DFT results

Q: What does PBE0-D3(BJ)//ωB97X-D3(BJ) give for the gas-phase dissociation Re(OMe) → Re + OCH3 (remark: not checked against measurements)?
A: The ΔE_diss(0 K) is 2.80 eV.

Task: estimate the r²SCAN-D4//ωB97X-D3(BJ) result for the gas-phase dissociation Ti(NH2)2(NMe2)2 → Ti(NH2)2(NMe2) + NMe2 (remark: not checked against measurements).
Answer: ΔE_diss(0 K) 3.21 eV

Q: What does B2GP-PLYP-D3(BJ)//ωB97X-D3(BJ) give for the gas-phase dissociation InH(NMe2) → In(NMe2) + H (remark: not checked against measurements)?
A: The ΔE_diss(0 K) is 0.92 eV.

Q: What does r²SCAN-D4//ωB97X-D3(BJ) give for the gas-phase dissociation StBu → tBu + S (parent molecule: tert-butanethiyl radical) (remark: not checked against measurements)?
A: The ΔE_diss(0 K) is 2.81 eV.